Computed values

With RPBE, we obtain for Al-site Cl at the [1-10] symmetric tilt Σ3 (111) grain boundary in CsCl-type IrAl (one solute per 0.62 nm² of boundary area) (remark: not checked against measurements) an energy of the solute at its most stable segregation site minus that on a substitutional site in bulk IrAl of -1.66 eV.